DFT results

Task: estimate the r2SCAN meta-GGA result for Ba4Sr2AlGaO2 (I4/mmm) (remark: doubtful: the cell and its end members may not have kept one structure).
Answer: energy of mixing from Ba2SrAlO and Ba2SrGaO in the P4/mmm structure 0.344 meV/atom